Calculations on B2 MgAu (Pm-3m) (r2SCAN structure) with LAK + Boltzmann transport with a constant relaxation time (remark: the same calculation in r2SCAN missed its lab check on Hall coefficients for a constant mean free path) yield an ordinary low-field Hall coefficient R_H at 295 K (negative for electrons) of -0.616 ×10⁻¹⁰ m³/C.
With r2SCAN + Boltzmann transport with a constant relaxation time, we obtain for HfOsSi (P-62m) (r2SCAN structure) (remark: this method missed its lab check on Hall coefficients for a constant mean free path; a component's sign depends on the scattering that is assumed; so anisotropic that a polycrystal's value can lie far from the mean) a 295 K ordinary Hall coeff. (low field, B along a, − for electrons, + for holes) of 0.102 ×10⁻¹⁰ m³/C, an ordinary part of the weak-field Hall coefficient at 295 K for H//c (R_H < 0 if electron-like) of -13.5 ×10⁻¹⁰ m³/C and a direction-averaged ordinary low-field Hall coefficient R_H at 295 K (negative for electrons) of -4.42 ×10⁻¹⁰ m³/C.
Calculations on Nb3Sb (Pm-3n) (r2SCAN structure) with HSE06 + Boltzmann transport with a constant relaxation time (remark: the same calculation in r2SCAN missed its lab check on Hall coefficients for a constant mean free path; the mean Hall coefficient's sign depends on the scattering that is assumed) yield an ordinary low-field Hall coefficient R_H at 295 K (negative for electrons) of -1.74 ×10⁻¹⁰ m³/C.
Calculations on the scandium silicide Sc5Si3 (P63/mcm, hexagonal) (r2SCAN lattice parameters and atomic positions) with r2SCAN + Boltzmann transport with a constant relaxation time (remark: this method missed its lab check on Hall coefficients for a constant mean free path) yield a 295 K ordinary Hall coeff. (low field, B along a, − for electrons, + for holes) of -8.07 ×10⁻¹⁰ m³/C, an ordinary part of the weak-field Hall coefficient at 295 K for H//c (R_H < 0 if electron-like) of -8.32 ×10⁻¹⁰ m³/C and a direction-averaged ordinary low-field Hall coefficient R_H at 295 K (negative for electrons) of -8.15 ×10⁻¹⁰ m³/C.
Calculations on intermetallic MgCu4In (F-43m, cubic) (r2SCAN lattice parameters and atomic positions) with r2SCAN + spin-orbit coupling + Boltzmann transport with a constant mean free path (remark: the same calculation in r2SCAN missed its lab check; the mean Hall coefficient's sign depends on the scattering that is assumed) yield an ordinary low-field Hall coefficient R_H at 295 K (negative for electrons) of 0.733 ×10⁻¹⁰ m³/C.
With PBEsol + Boltzmann transport with a constant mean free path, we obtain for the calcium iridium silicide Ca3Ir4Si4 (I-43m, cubic) (r2SCAN lattice parameters and atomic positions) (remark: the same calculation in r2SCAN missed its lab check) an ordinary low-field Hall coefficient R_H at 295 K (negative for electrons) of -1.90 ×10⁻¹⁰ m³/C.
With r2SCAN + Boltzmann transport with a constant mean free path, we obtain for the calcium nickel silicide CaNi2Si (P63/mmc, hexagonal) (r2SCAN lattice parameters and atomic positions) (remark: this method missed its lab check; the bands' parts of the mean Hall coefficient nearly cancel, so unequal scattering could change even its sign; so anisotropic that a polycrystal's value can lie far from the mean) a 295 K ordinary Hall coeff. (low field, B along a, − for electrons, + for holes) of -1.66 ×10⁻¹⁰ m³/C, an ordinary part of the weak-field Hall coefficient at 295 K for H//c (R_H < 0 if electron-like) of 1.11 ×10⁻¹⁰ m³/C and a direction-averaged ordinary low-field Hall coefficient R_H at 295 K (negative for electrons) of -0.736 ×10⁻¹⁰ m³/C.
With LAK + Boltzmann transport with a constant relaxation time, we obtain for the palladium mercury selenide Pd5HgSe (P4/mmm, tetragonal) (r2SCAN lattice parameters and atomic positions) (remark: the same calculation in r2SCAN missed its lab check on Hall coefficients for a constant mean free path; a component's sign depends on the scattering that is assumed) a 295 K ordinary Hall coeff. (low field, B along a, − for electrons, + for holes) of 7.10 ×10⁻¹⁰ m³/C, an ordinary part of the weak-field Hall coefficient at 295 K for H//c (R_H < 0 if electron-like) of 2.92 ×10⁻¹⁰ m³/C and a direction-averaged ordinary low-field Hall coefficient R_H at 295 K (negative for electrons) of 5.71 ×10⁻¹⁰ m³/C.
Calculations on intermetallic PdHg (P213, cubic) (r2SCAN lattice parameters and atomic positions) with r2SCAN + Boltzmann transport with a constant mean free path (remark: this method missed its lab check) yield an ordinary low-field Hall coefficient R_H at 295 K (negative for electrons) of -1.37 ×10⁻¹⁰ m³/C.
With LAK + Boltzmann transport with a constant relaxation time, we obtain for HfTe3 (hafnium tritelluride) (P21/m, monoclinic) (after r2SCAN structural relaxation, unit cell with b < a < c) (remark: the same calculation in r2SCAN missed its lab check on Hall coefficients for a constant mean free path; without dispersion, so weakly bound layers or chains may lie too far apart; so anisotropic that a polycrystal's value can lie far from the mean; numerically unsure, as it hardly conducts in one direction) a direction-averaged ordinary low-field Hall coefficient R_H at 295 K (negative for electrons) of -9.70 ×10⁻¹⁰ m³/C.
Calculations on the strontium platinum antimonide SrPtSb (P-6m2, hexagonal) (r2SCAN lattice parameters and atomic positions) with LAK + Boltzmann transport with a constant mean free path (remark: the same calculation in r2SCAN missed its lab check; without dispersion, so weakly bound layers or chains may lie too far apart; so anisotropic that a polycrystal's value can lie far from the mean) yield a 295 K ordinary Hall coeff. (low field, B along a, − for electrons, + for holes) of 3.40 ×10⁻¹⁰ m³/C, an ordinary part of the weak-field Hall coefficient at 295 K for H//c (R_H < 0 if electron-like) of 4.46 ×10⁻¹⁰ m³/C and a direction-averaged ordinary low-field Hall coefficient R_H at 295 K (negative for electrons) of 3.76 ×10⁻¹⁰ m³/C.
With PBEsol + Boltzmann transport with a constant relaxation time, we obtain for CsCl-type YIn (r2SCAN lattice parameters and atomic positions) (remark: the same calculation in r2SCAN missed its lab check on Hall coefficients for a constant mean free path) an ordinary low-field Hall coefficient R_H at 295 K (negative for electrons) of -13.1 ×10⁻¹⁰ m³/C.
Calculations on monoclinic niobium ditelluride (r2SCAN-relaxed structure, b < c < a) with LAK + Boltzmann transport with a constant relaxation time (remark: the same calculation in r2SCAN missed its lab check on Hall coefficients for a constant mean free path; without dispersion, so weakly bound layers or chains may lie too far apart; so anisotropic that a polycrystal's value can lie far from the mean) yield a direction-averaged ordinary low-field Hall coefficient R_H at 295 K (negative for electrons) of 4.18 ×10⁻¹⁰ m³/C.
With LAK + Boltzmann transport with a constant mean free path, we obtain for the barium palladium arsenide BaPdAs (P-6m2, hexagonal) (r2SCAN lattice parameters and atomic positions) (remark: the same calculation in r2SCAN missed its lab check; without dispersion, so weakly bound layers or chains may lie too far apart; so anisotropic that a polycrystal's value can lie far from the mean) a 295 K ordinary Hall coeff. (low field, B along a, − for electrons, + for holes) of 9.83 ×10⁻¹⁰ m³/C, an ordinary part of the weak-field Hall coefficient at 295 K for H//c (R_H < 0 if electron-like) of 5.28 ×10⁻¹⁰ m³/C and a direction-averaged ordinary low-field Hall coefficient R_H at 295 K (negative for electrons) of 8.31 ×10⁻¹⁰ m³/C.
Calculations on intermetallic CaPt5 (P6/mmm, hexagonal) (r2SCAN lattice parameters and atomic positions) with PBEsol + Boltzmann transport with a constant mean free path (remark: the same calculation in r2SCAN missed its lab check; the mean Hall coefficient's sign depends on the scattering that is assumed) yield a 295 K ordinary Hall coeff. (low field, B along a, − for electrons, + for holes) of -2.02 ×10⁻¹⁰ m³/C, an ordinary part of the weak-field Hall coefficient at 295 K for H//c (R_H < 0 if electron-like) of -0.649 ×10⁻¹⁰ m³/C and a direction-averaged ordinary low-field Hall coefficient R_H at 295 K (negative for electrons) of -1.56 ×10⁻¹⁰ m³/C.
Calculations on As1 Cu3 S4 (P-43m, cubic) (r2SCAN lattice parameters and atomic positions) with LAK + Boltzmann transport with a constant mean free path (remark: the same calculation in r2SCAN missed its lab check; the mean Hall coefficient's sign depends on the scattering that is assumed) yield an ordinary low-field Hall coefficient R_H at 295 K (negative for electrons) of 13.2 ×10⁻¹⁰ m³/C.